{"formula": "a-InGaZnO₄ model prepared by cooling at 270 K/ps", "case": "Zn atom (bonded to 4 O; 3.02 Å from the defect) at interstitial H (charge -1; as a hydroxyl; nearest metals Ga at 2.3 Å, Ga at 2.6 Å, In at 2.9 Å, Ga at 2.9 Å and Zn at 3.0 Å)", "xc": "DFT-r2SCAN", "remark": "such values missed their lab check; a learned potential made the glass; metals trap two of the electrons, and in HSE06 such forms are almost never as stable as charge +1; includes a lasting rearrangement of the glass", "⁶⁷Zn C_Q [MHz]": -21.6, "EFG asymmetry parameter η": 0.33}